{"formula": "monoclinic HfO2", "sg": "P21/c", "case": "Tc on Hf's site, net spin 1 μB at charge -2 and 0 μB at charge -3", "xc": "HISS", "remark": "one charge is never the lowest (negative U); a lower electronic state was found; the host also self-traps holes; such values missed their lab check", "vertical emission energy if radiative (hole capture at charge -3) [eV]": 4.69}
{"formula": "α-quartz silicon(IV) oxide", "sg": "P3221, #154", "case": "vacancy on the O sublattice (V_O), net spin 1 μB at charge +1 and 0 μB at charge 0, in a metastable form at charge 0", "xc": "HSE06", "remark": "one charge is never the lowest (negative U); such energies were too low in their lab check", "vertical emission energy if radiative (electron capture at charge +1) [eV]": 1.34, "vertical photoionization energy (electron release from charge 0) [eV]": 4.43, "vertical emission energy if radiative (hole capture at charge 0) [eV]": 3.39, "vertical photoionization energy (hole release from charge +1) [eV]": 6.48}
{"formula": "C-type yttrium sesquioxide", "case": "vacancy on the O sublattice (V_O), net spin 1 μB at charge +1 and 0 μB at charge 0", "xc": "DD-r2SCAN", "remark": "the host also self-traps holes; such values missed their lab check", "vertical emission energy if radiative (hole capture at charge 0) [eV]": 4.15, "vertical photoionization energy (hole release from charge +1) [eV]": 5.74}
{"formula": "β-carborundum", "case": "vacancy on the Si sublattice (V_Si), net spin 1 μB at charge +1 and 0 μB at charge 0", "xc": "HISS", "remark": "the same atoms are lower as another defect; may be a broken-symmetry spin state; the spin is unsure; such values missed their lab check", "vertical emission energy if radiative (electron capture at charge +1) [eV]": 2.27, "vertical photoionization energy (hole release from charge +1) [eV]": 0.48}
{"formula": "beta-trisilicon tetranitride", "sg": "P63/m, #176", "case": "interstitial C atom (C_i), net spin 2 μB at charge 0 and 1 μB at charge -1", "xc": "r²SCAN", "remark": "such energies were too low in their lab check", "vertical emission energy if radiative (electron capture at charge 0) [eV]": 1.85, "vertical photoionization energy (electron release from charge -1) [eV]": 4.55, "vertical emission energy if radiative (hole capture at charge -1) [eV]": 0.44, "vertical photoionization energy (hole release from charge 0) [eV]": 3.14}
{"formula": "corundum (aluminum(III) oxide)", "case": "substitutional Br impurity at the O site (Br_O), net spin 1 μB at charge +2 and 0 μB at charge +1, in a metastable form at charge +1", "xc": "HSE06", "remark": "one charge is never the lowest (negative U); such energies were too low in their lab check", "vertical emission energy if radiative (electron capture at charge +2) [eV]": 5.73, "vertical photoionization energy (hole release from charge +2) [eV]": 2.38}
{"formula": "Si (elemental silicon)", "case": "substitutional S atom (S_Si), net spin 0 μB at charge +2 and 1 μB at charge +1", "xc": "r²SCAN", "remark": "such energies were too low in their lab check", "vertical emission energy if radiative (electron capture at charge +2) [eV]": 0.54, "vertical photoionization energy (electron release from charge +1) [eV]": 0.59, "vertical emission energy if radiative (hole capture at charge +1) [eV]": 0.19, "vertical photoionization energy (hole release from charge +2) [eV]": 0.24}
{"formula": "ordered Hf0.5Zr0.5O2", "sg": "Pc, #7", "case": "substitutional Ga impurity at the Hf site (Ga_Hf), net spin 1 μB at charge 0 and 0 μB at charge -1", "xc": "HSE06", "remark": "the same atoms are lower as another defect; such energies were too low in their lab check", "vertical emission energy if radiative (electron capture at charge 0) [eV]": 3.35}
{"formula": "ZnO (zinc monoxide)", "case": "interstitial N atom (N_i), net spin 1 μB at charge +2 and 2 μB at charge +1, in a metastable form at charge +2", "xc": "HISS", "remark": "one charge is never the lowest (negative U); such values missed their lab check", "vertical emission energy if radiative (electron capture at charge +2) [eV]": 1.51, "vertical photoionization energy (hole release from charge +2) [eV]": 1.95}
{"formula": "monoclinic zirconium(IV) oxide", "sg": "P21/c, #14", "case": "substitutional Si impurity at the Zr site (Si_Zr), net spin 1 μB at charge +1 and 0 μB at charge 0, in a metastable form at charge 0", "xc": "DD-r2SCAN", "remark": "it has rearranged away from the named sites; the host also self-traps holes; such values missed their lab check", "vertical emission energy if radiative (hole capture at charge 0) [eV]": 0.11, "vertical photoionization energy (hole release from charge +1) [eV]": 3.03}
{"formula": "GaN (gallium mononitride)", "case": "vacancy-Sc pair (V_N–Sc_Ga), net spin 0 μB at charge +3 and 1 μB at charge +2, in a metastable form at charge +2", "xc": "DD-r2SCAN", "remark": "the pair isn't bound at some charges; such values missed their lab check", "vertical emission energy if radiative (electron capture at charge +3) [eV]": 1.97, "vertical photoionization energy (hole release from charge +3) [eV]": 1.72}
{"formula": "hafnon (hafnium(IV) silicate)", "case": "vacancy on the Si sublattice (V_Si), net spin 4 μB at charge +2 and 3 μB at charge +1, in a metastable form at charge +1", "xc": "DD-r2SCAN", "remark": "the same atoms are lower as another defect; such values missed their lab check", "vertical emission energy if radiative (electron capture at charge +2) [eV]": 5.80, "vertical photoionization energy (hole release from charge +2) [eV]": 2.79}
{"formula": "InGaZnO4", "sg": "P2/m", "case": "interstitial O, with its cations ordered, net spin 1 μB at charge +1 and 0 μB at charge 0", "xc": "HISS", "remark": "such values missed their lab check", "vertical emission energy if radiative (electron capture at charge +1) [eV]": 1.17, "vertical photoionization energy (hole release from charge +1) [eV]": 2.88}